Compound	Space group	System	Theory	Distance of the primary knock-on atom (PKA) from its initial position at 4.17 fs [angstrom]	Distance of the primary knock-on atom (PKA) from its initial position at 5.25 fs [angstrom]	Distance of the primary knock-on atom (PKA) from its initial position at 7.48 fs [angstrom]	Distance of the primary knock-on atom (PKA) from its initial position at 11.07 fs [angstrom]	Distance of the primary knock-on atom (PKA) from its initial position at 16.28 fs [angstrom]	Distance of the primary knock-on atom (PKA) from its initial position at 24.68 fs [angstrom]
silicon	Fd$\bar{3}$m	struck Si lattice atom, 144-atom simulation box at 0 K, one trajectory at recoil energy 17.2 eV, 4 bonded Si neighbours, knock-on along [1 -0.62 0.12] at 43° to the direction towards one of them, Si atom 3.7 Å forward along the recoil axis and 1.0 Å off it	r2SCAN molecular dynamics	0.45	0.56	0.78	1.11	1.55	2.19